{"formula": "HfSe3 on HfNCl", "xc": "HSE06 with r²SCAN's spin-orbit shift", "calculated band gap of HfNCl [eV]": 3.37, "calculated band gap of HfSe3 [eV]": 1.05}
{"formula": "P63/mmc WS2(0001) on Fm-3m SnF3(111)", "xc": "r²SCAN+rVV10", "work of separation per unit area [J m-2]": 0.174, "shortest interatomic distance across the interface [angstrom]": 3.20, "dipole potential step across the interface [eV]": -0.190}
{"formula": "Fd-3m LuIr2(111) on Im-3m W(111), fit 3", "xc": "r²SCAN+rVV10", "work of separation per unit area [J m-2]": 4.86, "shortest interatomic distance across the interface [angstrom]": 2.41, "work function difference (LuIr2 minus W) [eV]": 1.24}
{"formula": "hexagonal MoTe2 (0001) with a ZnSnSb2 (101) overlayer", "xc": "r²SCAN+rVV10 with HSE06 band edges", "VBO (ZnSnSb2 relative to MoTe2) [eV]": 0.948, "CBO (ZnSnSb2 relative to MoTe2) [eV]": 0.102}
{"formula": "P4/mmm SrNb4O6(001) on R-3m KNdTe2(10-14)", "xc": "r²SCAN+rVV10 with HSE06 band edges", "remark": "this method failed a lab check: a barrier's change between two metals on one substrate; 4f levels left out", "n-type Schottky barrier height [eV]": 0.952, "p-type Schottky barrier height [eV]": 0.637}
{"formula": "Nb3Ge (110)/Ti3AlC (110) interface", "xc": "r²SCAN+rVV10", "work of separation per unit area [J m-2]": 5.09, "shortest interatomic distance across the interface [angstrom]": 2.16, "work function difference (Nb3Ge minus Ti3AlC) [eV]": 0.0591}
{"formula": "FeSe2 (101)/InGaP2 (100) [zincblende (110)] interface", "xc": "r²SCAN+rVV10", "work of separation per unit area [J m-2]": 0.850, "shortest interatomic distance across the interface [angstrom]": 2.32, "dipole potential step across the interface [eV]": -0.192}
{"formula": "MnSi gate electrode on a-Al2O3", "xc": "r²SCAN with HSE06 band edges", "remark": "a learned potential made the glass; doubtful", "p-type Schottky barrier height [eV]": 3.89}
{"formula": "ZrS2 (0001)/TeO3 (0001) interface", "xc": "r²SCAN+rVV10", "work of separation per unit area [J m-2]": 1.55, "shortest interatomic distance across the interface [angstrom]": 1.50, "dipole potential step across the interface [eV]": -0.982}
{"formula": "Re (0001) coating on Sc2O3 (110)", "xc": "r²SCAN+rVV10 with HSE06 band edges", "n-type Schottky barrier height [eV]": 2.21}
{"formula": "ScTe (10-10)/Co2MnAl (111) interface", "xc": "r²SCAN+rVV10", "work of separation per unit area [J m-2]": 2.17, "shortest interatomic distance across the interface [angstrom]": 2.43, "work function difference (ScTe minus Co2MnAl) [eV]": -0.613}
{"formula": "Pm-3m YMg(100) on Pca21 ZrO2(110)", "xc": "r²SCAN+rVV10", "remark": "this method failed a lab check: work of separation", "work of separation per unit area [J m-2]": 2.56}